{"compound": "RuCu2Al3", "space_group": "P4/mmm", "system": "(101)-oriented surface, 14.2 Å slab", "method": "r2SCAN meta-GGA", "density of states within about 0.2 eV of the Fermi energy [states/eV per atom]": 0.294}
{"compound": "SiTe", "space_group": "R-3m", "system": "free-standing 2D crystal, layer count 1", "method": "rVV10", "cleaving energy [J m⁻²]": 0.39}